Calculated properties

Task: estimate the r2SCAN result for monoclinic YTa6C3S6 (#12).
Answer: E_form -1.23 eV per atom

Task: estimate the r2SCAN+rVV10 result for triclinic C10H26Cl2N6NiO8 (#2).
Answer: E_form -0.59 eV per atom

Task: estimate the r2SCAN+rVV10 result for orthorhombic C7H5Br2NO (#19).
Answer: E_form -0.11 eV per atom

Q: What does r2SCAN give for LaMn2B6 (Immm)?
A: The E_form is -0.52 eV per atom.

Q: What does r2SCAN give for orthorhombic Y3CoGe2 (#62)?
A: The E_form is -0.77 eV per atom.

Task: estimate the r2SCAN result for orthorhombic Tb3Co2Ge3 (#63).
Answer: E_form -0.73 eV per atom

Task: estimate the r2SCAN result for La3SbO3 (C2/m).
Answer: E_form -3.09 eV per atom

Task: estimate the r2SCAN result for orthorhombic Pd3Cu2Al (#65).
Answer: E_form -0.49 eV per atom

Q: What does r2SCAN give for tetragonal LiPaPN (#129)?
A: The E_form is -1.51 eV per atom.

Task: estimate the r2SCAN result for La2Ni3RuGa4 (P-4m2).
Answer: E_form -0.56 eV per atom

Task: estimate the r2SCAN result for orthorhombic CaAg5In2 (#71).
Answer: E_form -0.13 eV per atom

Q: What does r2SCAN give for K3Ca2PtO6 (C2/m)?
A: The E_form is -1.88 eV per atom.

Task: estimate the r2SCAN result for Bi2Pd3RhO8 (P-1).
Answer: E_form -0.95 eV per atom

Task: estimate the r2SCAN result for rhombohedral Rb2Cd3ScF12 (#166).
Answer: E_form -2.82 eV per atom

Task: estimate the r2SCAN result for Sr4MgIn (C2/c).
Answer: E_form -0.17 eV per atom

Q: What does r2SCAN give for orthorhombic BaSm2Ti3O10 (#63)?
A: The E_form is -3.54 eV per atom.

Q: What does r2SCAN+rVV10 give for hexagonal Ba3Sr3As4P2 (#189)?
A: The E_form is -1.28 eV per atom.

Task: estimate the r2SCAN result for orthorhombic CsLiLa2O4 (#63).
Answer: E_form -2.93 eV per atom

Task: estimate the r2SCAN+rVV10 result for monoclinic CeSbOS2 (#11).
Answer: E_form -1.92 eV per atom

Q: What does r2SCAN give for orthorhombic La2Mg4NiPd (#38)?
A: The E_form is -0.37 eV per atom.

Task: estimate the r2SCAN+rVV10 result for KMgAsSe3 (P21/m).
Answer: E_form -0.90 eV per atom

Q: What does r2SCAN give for tetragonal BaZn2Ge2 (#139)?
A: The E_form is -0.45 eV per atom.

Task: estimate the r2SCAN result for Ca4NH5 (Immm).
Answer: E_form -0.73 eV per atom

Q: What does r2SCAN+U give for K4CoMo4O15 (P-1)?
A: The E_form is -2.07 eV per atom.

Task: estimate the r2SCAN result for monoclinic La3Co2Zn2 (#12).
Answer: E_form -0.17 eV per atom

Task: estimate the r2SCAN+U+rVV10 result for CoC2O4·4H2O (P-1).
Answer: E_form -1.17 eV per atom

Q: What does r2SCAN give for hexagonal Ti6Sn2Sb (#189)?
A: The E_form is -0.37 eV per atom.

Q: What does r2SCAN+rVV10 give for rhombohedral C12H24Br2N6S3Zn (#146)?
A: The E_form is -0.18 eV per atom.

Task: estimate the r2SCAN+rVV10 result for orthorhombic ZrGeTe3 (#62).
Answer: E_form -0.62 eV per atom

Q: What does r2SCAN give for trigonal Ca2(OH)2BrCl (#156)?
A: The E_form is -2.27 eV per atom.

Task: estimate the r2SCAN result for trigonal LaY2P3 (#164).
Answer: E_form -1.84 eV per atom

Q: What does r2SCAN give for Mg2Ag3Au3 (Immm)?
A: The E_form is -0.27 eV per atom.